Li2PdSi (No. 131) | DFT (r2SCAN) | net magnetic moment 0.0 μB/atom
Ti2PoO6 (No. 2) | hybrid DFT (HSE06) | electronic permittivity 5.53 | lowest optical vibration at Γ 75 cm⁻¹ | highest vibration at Γ, with the longitudinal shift 842 cm⁻¹